GGA-PBE predicts that NaYbTe2 in R-3m has an electron effective mass of 0.45 m_e. In the lab, Si3N4 (amorphous) shows an electron mass of 0.5 m_e (film, approximate value). GGA-PBE gives willemite-II silicon nitride (+2.4% [111] uniaxial strain) (remark: doubtful) an electron effective mass of 0.77 m_e. GGA-PBEsol gives ordered Ge1.5Sn1.5N4 in R-3m ((11-20) in-plane biaxial strain of +1%) an electron effective mass of 0.13 m_e. PBE+U gives K3CuCr2O8 in P-3m1 (remark: doubtful) an electron effective mass of 3.40 m_e. AM05 gives Pb3HfTi2O9 in P4/mmm an electron effective mass of 0.73 m_e. optB88-vdW predicts that Sc5InN6 in Cmmm ((100) in-plane biaxial strain of +0.75%) has an electron effective mass of 0.29 m_e. r²SCAN gives K2HF in P4/mmm ((110) in-plane biaxial strain of +2%) an electron effective mass of 0.75 m_e. LDA predicts that AsB3O6 in C2 (+3% [001] uniaxial strain) has an electron effective mass of 1.34 m_e. r²SCAN predicts that NaTaSO2 in P4/mmm has an electron effective mass of 0.31 m_e. RPBE gives matlockite (PbFCl) ((001) in-plane biaxial strain of +1.5%) an electron effective mass of 0.47 m_e. r²SCAN predicts that Y4In4AlGaN10 in Pm has an electron effective mass of 0.21 m_e. SCAN predicts that tantalum pentoxide in Cmmm (remark: doubtful) has an electron effective mass of 0.43 m_e. PBE+D3(BJ) predicts that ordered InSe0.25S0.75 in P1 ((001) in-plane biaxial strain of -1.5%) has an electron effective mass of 0.25 m_e. LDA predicts that h-boron nitride ((0001) in-plane biaxial strain of -2%) has an electron effective mass of 0.50 m_e. PBE+U gives SnGeO4 in P-421m an electron effective mass of 0.18 m_e. GGA-PBEsol gives ordered Al0.5Ga1.5O3 in R3 an electron effective mass of 0.27 m_e. GLLB-SC gives a 2D slab of Sc2SeTe2 (+1.2% in-plane uniaxial strain perpendicular to the shortest lattice vector) (remark: doubtful) an electron effective mass of 0.49 m_e. r²SCAN gives a sheet of Zr3TiS8 an electron effective mass of 0.55 m_e. GGA-PBE predicts that a 2D slab of BiSbSeTe2 has an electron effective mass of 0.10 m_e. GGA-PBEsol gives CdHgZn2Se4 in P3m1 (remark: doubtful: the gap is so narrow that the bands may be inverted) an electron effective mass of 0.04 m_e. GGA-PBEsol gives Na5AlSe2S2 in P2_1 an electron effective mass of 0.25 m_e. GFN1-xTB (tight binding) predicts that HfSi5N8 in R-3m (remark: doubtful) has an electron effective mass of 2.84 m_e. GGA-PBE gives Li2NiH4 in I4/mmm (fixed Li2PdH4 cell) an electron effective mass of 0.44 m_e. GGA-PBE predicts that GeSiS2Se2 in C2 (C2 ordering, 50% unlike pairs) has an electron effective mass of 0.51 m_e.